Computed values

Formula; Space group; System; Theory; Remark; Result
La2OSeF2; #166; As-for-Se substitution, on 1 of 6 sublattice sites; DD-PBE0; doubtful: the run may have ended in a false, metastable or unconverged electronic or spin state; "theoretical widest gap near the Fermi level 2.013 eV; theoretical gap between filled and empty levels 0.000 eV; largest spin moment on one atom 0.333 μB"
Fr2TlRhF6 (1 1 0) surface; #225; 9.8 Å thick; r2SCAN; -; electron affinity 3.40 eV
Ti3C2N; #71; -; SevenNet-0 (machine-learned potential); without LO-TO splitting; highest zone-center phonon 607 cm-1
Co3Ag4Cu5; #156; Cd-for-Cu substitution (site 2 of 5), doped with 20% cadmium; PBEsol; doubtful; net spin moment of the cell 4.965 μB
Pt5In; -; (010)-oriented film, ~8 Å slab cut parallel to the {110} planes of the cubic parent structure; optB86b-vdW; -; density of states within about 0.2 eV of the Fermi level 1.243 states/eV per atom
VCo2Si3; R3m; (11-20) surface, 3.7 Å film; PBEsol; -; surface energy 2.32 J/m2
MoSn2O6; P42/mnm; (001) surface, 9.7 Å film; r2SCAN; -; "mean distance to the nearest neighbour 1.942 Å; distance between the film's outermost nuclei 8.326 Å; shortest distance between two atoms 1.739 Å"
RhNiCu2; R-3m; neutral Ni vacancy, 36-atom cell, from the pure elements; PBEsol; -; formation energy 1.75 eV
Cu2GeTe3; Imm2; (010) surface, 6.3 Å film; HSE12s; doubtful: it includes the strain energy of another functional's geometry; surface energy 0.26 J/m2
Pb3S2Se (1 0 0) surface; #71; 6.3 Å thick; HSEsol+SOC; doubtful; work function 4.69 eV
HfCuZn; #189; -; BLYP; -; density of states within about 0.2 eV of the Fermi level 0.653 states/eV per atom
HfNiGe (1 0 0) surface; #62; 6.4 Å thick; SG4; doubtful: it includes the strain energy of another functional's geometry; surface energy 2.53 J/m2
GaAlSb2; #115; neutral Ga vacancy (site 2 of 2), 48-atom simulation cell; PBEsol+D3; -; "theoretical widest gap near the Fermi level 0.468 eV; theoretical gap between filled and empty levels 0.000 eV"
Pt2GeSn (1 0 0) surface; #59; 4.0 Å thick; r2SCAN; -; work function 4.82 eV
rock-salt ScSe; Fm-3m; -; r2SCAN+D3(BJ); -; formation energy -1.87 eV/atom
Ti4AuInC2; #187; -; PET-OMat-S (machine-learned potential); -; volume 14.6 Å³/atom
V2Pd3; #63; -; MEAM (force field); -; "shear modulus (Hill average) 58.97 GPa; Young's modulus (Hill average) 162.1 GPa; Poisson's ratio (Hill average) 0.374; longitudinal speed of sound in a polycrystal 5.500 km/s; transverse speed of sound in a polycrystal 2.465 km/s; elastic Debye temperature 340.2 K"
Ag2CdSiSSe3 (0 1 0) surface; #8; 12.2 Å thick; HISS; -; theoretical smallest direct gap 2.362 eV
HfTiAuCu; #99; -; PBEsol; -; "elastic constant C33 225.3 GPa; elastic constant C44 90.12 GPa; Poisson's ratio (Hill average) 0.304"
CsRbSn4Br10; #97; -; r2SCAN; -; formation energy -1.28 eV/atom
Ti2PtSi2 (1 0 0) surface; #127; 15.4 Å thick; r2SCAN; -; surface energy 2.11 J/m2
LaScNi4; #216; neutral Ni vacancy, 24-atom supercell, referenced to the pure elements; r2SCAN+rVV10; -; formation energy 1.71 eV
In4N2AsSb; Pmm2; neutral As vacancy, 32-atom cell; PBEsol; -; density of states within about 0.4 eV of the Fermi level 0.198 states/eV per atom
La8Ge3Se5; R-3m; neutral Ge vacancy, 32-atom cell, from the pure elements; LDA; doubtful: it includes the strain energy of another functional's geometry; formation energy 2.65 eV